Q: What does r2SCAN give for SrZn5 (P6/mmm)?
A: The maximum phonon wavenumber is 222 cm⁻¹, the arithmetic mean of the phonon frequencies is 122 cm⁻¹, the Debye temperature from the mean phonon frequency is 234 K, the widest gap in the phonon density of states is 0 cm⁻¹, the zero-point energy is 22.7 meV atom⁻¹ and the constant-volume specific heat capacity at 298 K is 0.350 J/(g K).

Task: estimate the r2SCAN result for Ca2MgAsP (Cmc21).
Answer: averaged Ca self-IFC 73 N/m, averaged Mg self-IFC 102 N/m, averaged As self-IFC 97 N/m and averaged P self-IFC 111 N/m

Q: What does r2SCAN and r2SCAN+rVV10 give for AsPS3 (Ima2)?
A: The highest polar LO phonon frequency is 688 cm⁻¹.

Task: estimate the r2SCAN result for HgZn3S4 (Pmn2_1).
Answer: averaged Hg self-IFC 75 N/m, averaged Zn self-IFC 107 N/m and averaged S self-IFC 144 N/m

Task: estimate the r2SCAN result for TiMnIrGe (F-43m) (at 600 K).
Answer: median phonon MFP for thermal transport 22 nm, v_median of heat-carrying phonons 2.8 km/s and τ_median of heat-conducting phonons 7.2 ps

Q: What does HSE06 give for mobile holes (h⁺) in erbium oxysulphide (P-3m1)?
A: The thermoelectric power at room temperature and a carrier density of 1e+18 cm⁻³ is 616 μV K⁻¹, the thermoelectric power at room temperature and a carrier density of 1e+19 cm⁻³ is 418 μV K⁻¹, the thermoelectric power at room temperature and a carrier density of 1e+20 cm⁻³ is 224 μV K⁻¹ and the thermoelectric power at room temperature and a carrier density of 1e+21 cm⁻³ is 57 μV K⁻¹.

Q: What does r2SCAN with spin–orbit coupling give for CB electrons in MgTi2O2(PO4)2 (P2_1/c) (remark: The electrons are so heavy that they may hop rather than move in bands, which the calculation assumes)?
A: The thermoelectric power at 900 K and a carrier density of 1e+18 cm⁻³ is -807 μV K⁻¹, the thermoelectric power at 900 K and a carrier density of 1e+19 cm⁻³ is -608 μV K⁻¹, the thermoelectric power at 900 K and a carrier density of 1e+20 cm⁻³ is -410 μV K⁻¹ and the thermoelectric power at 900 K and a carrier density of 1e+21 cm⁻³ is -213 μV K⁻¹.

Task: estimate the HSE06 with spin–orbit coupling result for dipotassium diselenide (P-62m).
Answer: undoped electrical conductivity over relaxation time along the a axis at 900 K 0.00013 ×10¹⁸ per Ω m s and conductivity-to-relaxation-time ratio (undoped, c direction, 900 K) 0.0028 ×10¹⁸ per Ω m s